Simulation summary

Mg<sub>3</sub>CrN<sub>3</sub> [Cmcm] was studied in r2SCAN, where its mean local plus induced spin moment per Cr atom equals 1 μB.
Within HSE06, NaAlW<sub>2</sub>O<sub>8</sub> [C2/c] is found to have a computed E<sub>g</sub>^dir of 6.15 eV, a computed band gap in the presence of spin-orbit coupling of 6.08 eV and a computed direct gap E<sub>g</sub>,dir with spin-orbit coupling included of 6.13 eV.
LaCo<sub>3</sub>Cr<sub>4</sub>O<sub>12</sub> [Im-3] was studied in HSE06, where its computed E<sub>g</sub>^dir equals 2.31 eV.
Co4GaS8 [F-43m] was studied in r2SCAN, where its occupied S 3p band centre relative to E<sub>F</sub> equals -3.52 eV.
BaSrAuO<sub>3</sub> [C2/m] was studied in HSE06, where its computed band-gap energy equals 0.75 eV.
IrZn<sub>5</sub> [Cmmm] was studied in r2SCAN, where its reflection dip wavelength λ<sub>dip</sub> equals 410 nm and its reflectance at the dip equals 48 %.
LaHoS<sub>3</sub> [P2<sub>1</sub>/m] was studied in r2SCAN, where its conduction-band density-of-states effective mass equals 0.49 m0, its effective density of states for electrons at room temperature equals 8.7e+18 cm⁻³, its energy offset of the second conduction band from the first equals 0.16 eV, its effective mass of holes equals 0.80 m0, its effective hole mass for density of states calculations equals 0.79 m0 and its N<sub>v</sub> at room temperature equals 1.8e+19 cm⁻³.
C36H44 [P-1] was studied in r2SCAN+rVV10, where its energy above the ground-state hull equals 100 meV atom⁻¹, its atomisation energy per atom equals 4.83 eV per atom and its calculated density equals 1.24 g/cm^3.
Within r2SCAN, Y<sub>5</sub>MgCu<sub>4</sub> [P4/mmm] is found to have a worst-axis resistivity scaling figure of merit ρ<sub>0</sub> × λ of 18.0 ×10⁻¹⁶ Ω m².
Within r2SCAN+U, UGeO<sub>4</sub> [I4<sub>1</sub>/amd] is found to have a total magnetic moment per atom of 0.00 Bohr magnetons per atom.
HgAl2Se4 [Fd-3m] was studied in r2SCAN, where its Hg 5d electron count per atom (filled states) equals 10, its band center ε_5d − E<sub>VBM</sub> of occupied Hg states equals -6.49 eV, its Al 3p electron count per atom (filled states) equals 1.7, its Se 4p electron count per atom (filled states) equals 4.7 and its band center ε_4p − E<sub>VBM</sub> of occupied Se states equals -2.43 eV.
HfNi<sub>7</sub>As<sub>2</sub> [I4/mmm] was studied in r2SCAN, where its μ<sub>0M</sub> equals 0.068 T and its spin polarization at the Fermi level equals 7 %.
Cr<sub>3</sub>Co<sub>5</sub> [Cmmm] was studied in r2SCAN, where its NN Cr–Cr separation equals 2.47 angstrom and its NN Co–Co separation equals 2.50 angstrom.
Within r2SCAN, PaCuSi [P6<sub>3</sub>/mmc] is found to have a CIELAB lightness of 78, a CIELAB a* of 2, a yellowness (b*) of 4 and a C* of 4.
Within r2SCAN, Zr<sub>2</sub>CuGa<sub>3</sub> [Fmmm] is found to have a bare Drude plasma energy of 3.36 eV, an unscreened plasma energy (minimum over polarisation directions) of 2.64 eV, a lowest volume plasmon energy E<sub>p</sub> of 15.77 eV, a solar absorptance α<sub>s</sub> (opaque) of 48 %, a visible light transmittance of a 10 nm film of 26 % and a spectral extent of optical hyperbolicity of 0.00 eV.
Within r2SCAN+rVV10, GeSe<sub>2</sub> [Fdd2] is found to have a conduction-band density-of-states effective mass of 3.0 m0, an effective density of states for electrons at room temperature of 1.3e+20 cm⁻³, an energy offset of the second conduction band from the first of 0.16 eV, an effective mass of holes of 5.5 m0, an effective hole mass for density of states calculations of 6.7 m0 and a N<sub>v</sub> at room temperature of 4.4e+20 cm⁻³.
EuAu<sub>2</sub>In<sub>4</sub> [Pnma] was studied in r2SCAN+U, where its mean local plus induced spin moment per Eu atom equals 7.1 μB.
Within r2SCAN, SrRu<sub>2</sub>C<sub>2</sub> [Fddd] is found to have an average Bader volume per Sr atom of 16.6 Å³, an average Bader volume per Ru atom of 15.5 Å³ and an average Bader volume per C atom of 11.3 Å³.
PdAg<sub>2</sub>F [P4/mmm] was studied in r2SCAN, where its Drude plasma energy ħΩ_p equals 4.62 eV, its rms band velocity at the Fermi level equals 7.41 ×10⁵ m/s, its ρλ equals 17.9 ×10⁻¹⁶ Ω m², its smallest principal plasma frequency equals 2.26 eV, its ħω_p (max) equals 5.42 eV and its resistivity–mean free path product along the best axis equals 13.0 ×10⁻¹⁶ Ω m².
RbLaMnWO<sub>6</sub> [P2<sub>1</sub>] was studied in r2SCAN+U, where its energy separation to the next valence band of the same spin equals 0.00 eV.
Within r2SCAN, Zn<sub>2</sub>GaAl [P4/mmm] is found to have a reflectance at 450 nm of 87 %, a reflectance at 550 nm of 87 %, a reflectance at 633 nm of 81 % and a reflectance at 650 nm of 81 %.
Within r2SCAN, Np<sub>2</sub>O<sub>2</sub>BrCl [P4mm] is found to have a N<sub>v</sub> at room temperature of 4.9e+20 cm⁻³ and an energy separation to the next valence band of the same spin of 0.00 eV.
NaFeF<sub>6</sub> [P4<sub>2</sub>nm] was studied in r2SCAN+U, where its electron effective mass equals 11.00 m0.
ZrZnIn [C2/m] was studied in r2SCAN, where its real permittivity ε′ at 633 nm equals 2.4 and its imaginary part of the relative permittivity at 633 nm equals 16.
BaAu [Fm-3m] was studied in r2SCAN, where its bare Drude plasma energy equals 4.28 eV, its lowest volume plasmon energy E<sub>p</sub> equals 2.82 eV, its interband absorption edge equals 0.63 eV, its transparency window width above the plasmon energy equals 0.78 eV, its −ε′/ε″ (633 nm) equals 1.8 and its solar absorptance α<sub>s</sub> (opaque) equals 33 %.
Within r2SCAN+rVV10, Ca2Au2Sb [Immm] is found to have a DOS(E<sub>F</sub>) of 0.41 per eV per atom.
RuPdZnSn [Pmmm] was studied in r2SCAN, where its bare Drude plasma energy equals 4.74 eV, its unscreened plasma energy (minimum over polarisation directions) equals 4.50 eV, its lowest volume plasmon energy E<sub>p</sub> equals 17.69 eV, its solar absorptance α<sub>s</sub> (opaque) equals 47 %, its visible light transmittance of a 10 nm film equals 33 % and its spectral extent of optical hyperbolicity equals 0.00 eV.
Ba<sub>3</sub>DyPu<sub>2</sub>O<sub>9</sub> [P-3m1] was studied in r2SCAN, where its formation enthalpy equals -3.33 eV per atom.
Within r2SCAN, IrPdGe<sub>2</sub> [P2<sub>1</sub>/m] is found to have a reflectance at 450 nm of 47 %, a reflectance at 550 nm of 47 %, a reflectance at 633 nm of 45 % and a reflectance at 650 nm of 45 %.
Within r2SCAN+rVV10, Cs<sub>2</sub>Dy<sub>2</sub>NpS<sub>6</sub> [C2/m] is found to have an average Bader volume per Cs atom of 37.3 Å³, an average Bader volume per Dy atom of 15.8 Å³, an average Bader volume per Np atom of 19.1 Å³ and an average Bader volume per S atom of 32.9 Å³.
Within r2SCAN, Ba<sub>2</sub>MgAg<sub>4</sub>Ga<sub>3</sub> [P-4m2] is found to have a worst-axis resistivity scaling figure of merit ρ<sub>0</sub> × λ of 24.5 ×10⁻¹⁶ Ω m².
ZrTeSe [P6<sub>3</sub>mc] was studied in r2SCAN+rVV10, where its d<sub>NN</sub>(Zr–Se) equals 2.69 angstrom and its d<sub>NN</sub>(Zr–Te) equals 2.91 angstrom.